Simulation summary

NbS2Cl2 (C2/m), neutral Nb interstitial, 30-atom cell / PBE+D3(BJ) / largest shift of a host atom 0.490 Å
SrBa₂P₂O₈ (R-3m, rhombohedral), neutral helium interstitial, 26-atom supercell / DFT (PBEsol) / largest shift of a host atom 0.533 Å
SnSiGe₂ (Pm, monoclinic), neutral native silicon interstitial, 24-atom supercell / r2SCAN meta-GGA / largest shift of a host atom 2.117 Å
Ga₆P₅As (P3m1, trigonal), neutral oxygen interstitial, 36-atom supercell / r2SCAN meta-GGA / largest shift of a host atom 0.556 Å
aluminum selenide (R3, rhombohedral), neutral native selenium interstitial, 30-atom supercell / r2SCAN meta-GGA / largest shift of a host atom 1.742 Å
tin carbide (P6₃mc, hexagonal), neutral lithium interstitial, 48-atom supercell / r2SCAN meta-GGA / largest shift of a host atom 0.087 Å
R8 germanium, neutral carbon interstitial, 32-atom supercell / DFT (PBE) / largest shift of a host atom 0.858 Å
Zr₃HfSSe₇ (P3m1, trigonal), neutral native selenium interstitial, 36-atom supercell / PBE+D3(BJ) / largest shift of a host atom 1.143 Å
cubic Sn₂K₂O₃, neutral native potassium interstitial, 28-atom supercell / DFT (PBEsol) / largest shift of a host atom 0.493 Å
silver oxide (P4₂/nnm, tetragonal), neutral native oxygen interstitial, +1.5% biaxial strain in the (001) plane, 24-atom supercell / DFT (PBEsol) / largest shift of a host atom 0.468 Å
In2Ga4Sb3As3 (P3m1), neutral Ga interstitial, 36-atom cell / DFT (PBE) / largest shift of a host atom 2.658 Å
α-zirconium (P6₃/mmc, hexagonal), neutral hydrogen interstitial, 36-atom supercell / DFT (PBEsol) / largest shift of a host atom 0.032 Å